Calculated properties

ordered TlGaS0.5Se1.5 in P3m1, #156 was studied in PBE+D3(BJ), where its volume equals 26.7 Å3/atom.
Within PET-OMat-S+D3(BJ) (machine-learned potential), Bi3SbSTe5 in P1, #1 is found to have a volume of 32.0 Å3/atom.